Computed values

Calculations on trigonal La<sub>6</sub>AgIn<sub>3</sub>Te<sub>2</sub>Se<sub>12</sub> (space group P3) with r2SCANh yield a calculated band gap E<sub>g</sub> of 2.2 eV.
With HSE06, we obtain for monoclinic Rb<sub>2</sub>Tl<sub>2</sub>PbO<sub>6</sub> (space group C2/m) a calculated band gap E<sub>g</sub> of 2.1 eV.
With HSE06, we obtain for trigonal LiAg<sub>3</sub>Ti<sub>2</sub>Se<sub>6</sub> (space group P31m) a calculated band gap E<sub>g</sub> of 1.0 eV.
With HSE06, we obtain for monoclinic Ni<sub>5</sub>Al<sub>6</sub>O<sub>14</sub> (space group C2/m) a calculated band gap E<sub>g</sub> of 4.9 eV.